Calculated properties

We ran DD-RSH-CAM on beryllium telluride in F4̄3m (uniaxially strained by -1% along [001]) and found that its calculated lowest direct bandgap is 4.583 eV. Measurements on unstrained BeTe (zinc blende, F-43m) find a smallest direct gap of 4.1 eV (300 K, optical reflection).

When Ta₃Mo₂Rh in P4/mmm is calculated with WC, the density of states within about 0.4 eV of the Fermi energy is 0.660 states/eV per atom.

When Ca₃GaO in Pm3̄m (biaxial ε∥ = -0.8%, (001) plane) is calculated with TM, the density of states within about 0.2 eV of the Fermi energy is 0.688 states/eV per atom.

When Sb2OSTe in C2/m is calculated with BEEF-vdW, the formation energy is -0.6 eV/atom.

We ran r2SCAN+D3(BJ)-ATM on BaLu₂O₄ in Fd3̄m and found that its cell volume per atom is 17 Å^3/atom.

When Sr₂Ca₂Mg₂P₂BiSb in Cm is calculated with CAM-B3LYP+SOC, the calculated VBM–CBM gap is 3.6 eV.

We ran rMS-RPBEl on W₂Nb in Cmcm (biaxial ε∥ = -2.4%, (100) plane) and found that its density of states within about 0.2 eV of the Fermi energy is 0.414 states/eV per atom.

When ZnCdInPN₄ in Pc is calculated with PET-OMat-S (machine-learned potential), the arithmetic mean of the Voigt and Reuss shear moduli is 65.50 GPa, the polycrystalline Young's modulus (Hill) is 170.2 GPa, the maximum phonon frequency at Γ (simulation cell) is 855.8 cm⁻¹, the ΔH_mix relative to Zn₂InPN₄ (Pmn21) and Cd₂InPN₄ (Pmn21) is 9.224 meV per atom, the Poisson's ratio (Hill) is 0.299 and the polycrystalline longitudinal sound velocity is 6.100 km/s.

We ran revTPSS on CsCaScF6 in P-6 and found that its calculated VBM–CBM gap is 6.0 eV.

We ran DFT-PBEsol on AuAg₄ in Immm and found that its cell volume per atom is 17 Å^3/atom.

When Rb₃SeO₄F in P4̄3m is calculated with TASK, the calculated VBM–CBM gap is 6.5 eV.

We ran DFT-PBEsol on CuNb₃O₈ in C2/c (remark: doubtful) and found that its low-frequency dielectric constant is 44.